r2SCAN meta-GGA run on Ca₂MgPd₄Sn₃ [P4̄m2] finished: interband ε2 (3 eV) = 6.3, interband ε2 (5 eV) = 5.4
r²SCAN+rVV10 run on CuAsSe₂ [Cm] finished: interband ε2 (0.5 eV) = 2.6, interband ε2 (0.75 eV) = 4.8, interband ε2 (1 eV) = 4.7, interband ε2 (1.25 eV) = 4.2, interband ε2 (1.5 eV) = 4.9, interband ε2 (2 eV) = 8.3
r2SCAN meta-GGA run on Sc₄GeAs₃ [Pm3̄m] finished: interband ε2 (3 eV) = 12, interband ε2 (5 eV) = 6.8
r2SCAN meta-GGA run on NiRh₅Ga₄ [P4/mmm] finished: interband ε2 (3 eV) = 14, interband ε2 (5 eV) = 5.0
r2SCAN meta-GGA run on CaPd₃P₂ [C2/m] finished: interband ε2 (0.5 eV) = 67, interband ε2 (0.75 eV) = 45, interband ε2 (1 eV) = 38, interband ε2 (1.25 eV) = 30, interband ε2 (1.5 eV) = 19, interband ε2 (2 eV) = 9.2
r2SCAN meta-GGA run on BaAg₄In₂ [I4/mcm] finished: interband ε2 (0.5 eV) = 52, interband ε2 (0.75 eV) = 27, interband ε2 (1 eV) = 22, interband ε2 (1.25 eV) = 17, interband ε2 (1.5 eV) = 13, interband ε2 (2 eV) = 14
r2SCAN meta-GGA run on ZrCuGe [Pnma] finished: interband ε2 (0.5 eV) = 37, interband ε2 (0.75 eV) = 34, interband ε2 (1 eV) = 25, interband ε2 (1.25 eV) = 20, interband ε2 (1.5 eV) = 19, interband ε2 (2 eV) = 20
r2SCAN meta-GGA run on Sc₅CuZn₄ [P4/mmm] finished: interband ε2 (0.5 eV) = 22, interband ε2 (0.75 eV) = 7.5, interband ε2 (1 eV) = 5.9, interband ε2 (1.25 eV) = 13, interband ε2 (1.5 eV) = 17, interband ε2 (2 eV) = 14
r2SCAN meta-GGA run on Sc₆BiAs₂Te₃ [C2/m] finished: interband ε2 (3 eV) = 9.4, interband ε2 (5 eV) = 9.0
r2SCAN meta-GGA run on MgZn₁₇In [R3m] finished: interband ε2 (3 eV) = 8.3, interband ε2 (5 eV) = 1.8
r2SCAN meta-GGA run on W₂Rh₃Pt₃ [Pm] finished: interband ε2 (3 eV) = 37, interband ε2 (5 eV) = 9.3
r2SCAN meta-GGA run on PdSiP [C2/m] finished: interband ε2 (3 eV) = 11, interband ε2 (5 eV) = 12
r²SCAN+rVV10 run on InHfS₂ [P3m1] finished: interband ε2 (0.5 eV) = 18, interband ε2 (0.75 eV) = 30, interband ε2 (1 eV) = 14, interband ε2 (1.25 eV) = 5.7, interband ε2 (1.5 eV) = 2.6, interband ε2 (2 eV) = 2.1
r2SCAN meta-GGA run on Ti₅C₄O [Immm] finished: interband ε2 (0.5 eV) = 36, interband ε2 (0.75 eV) = 29, interband ε2 (1 eV) = 19, interband ε2 (1.25 eV) = 14, interband ε2 (1.5 eV) = 9.8, interband ε2 (2 eV) = 8.3
r2SCAN meta-GGA run on Sc₄RuPd₃ [P4/mmm] finished: interband ε2 (0.5 eV) = 57, interband ε2 (0.75 eV) = 39, interband ε2 (1 eV) = 22, interband ε2 (1.25 eV) = 16, interband ε2 (1.5 eV) = 12, interband ε2 (2 eV) = 9.6
r2SCAN meta-GGA run on NiPt₄Al [Cmmm] finished: interband ε2 (0.5 eV) = 72, interband ε2 (0.75 eV) = 57, interband ε2 (1 eV) = 52, interband ε2 (1.25 eV) = 39, interband ε2 (1.5 eV) = 33, interband ε2 (2 eV) = 26